According to MS2, YScTaNbO$_{8}$ (space group P2) (remark: doubtful: it includes the strain energy of another functional's geometry) has an YScTa$_{2}$O$_{8}$–YScNb$_{2}$O$_{8}$ mixing energy (P2 endmembers as reference) of -0.366 meV atom⁻¹.